At the HSE06 hybrid DFT level, Sr on Hf's site next to W on Hf's site in monoclinic HfO2 in P21/c (charge -2, spin 1, about C1 symmetry, nucleus: Hf with 7 O at 2.04 to 2.24 Å, 3.39 Å from the atom with the most spin) (remark: hardly checked against measurements for such a metal; the isotropic part lacks core polarization) shows a principal ¹⁷⁷Hf hyperfine value (smallest in size) of 7.99 MHz, a principal ¹⁷⁷Hf hyperfine value (middle in size) of 8.44 MHz and a principal ¹⁷⁷Hf hyperfine value (largest in size) of 8.97 MHz.
According to HSE06 hybrid DFT, a pair made of substitutional La on the Hf site and a vacancy on the O sublattice in ordered Hf0.5Zr0.5O2 in Pc, no. 7 (polar orthorhombic phase, Hf and Zr in alternate (001) planes, charge 0, spin 1/2, on the O site with 2 Hf and 1 Zr at a mean 2.11 Å, about C1 symmetry, nucleus: Hf with 6 O at 2.03 to 2.22 Å, 3.6 Å from the atom with the most spin) (remark: the isotropic part lacks core polarization) has a principal ¹⁷⁷Hf hyperfine value (smallest in size) of 44.4 MHz, a principal ¹⁷⁷Hf hyperfine value (middle in size) of 46.9 MHz and a principal ¹⁷⁷Hf hyperfine value (largest in size) of 70.2 MHz.